At the r2SCAN+rVV10 level, HfF4 adsorbed on Ru(0001), with a quarter layer of O in hcp hollows (2×2) (coverage 0.99 per nm², intact) shows a shortest adsorbate–surface F–Ru distance of 2.36 Å, a shortest adsorbate–surface Hf–O distance of 2.17 Å and a largest adsorption-induced change in Hf-F bond length of 0.143 Å.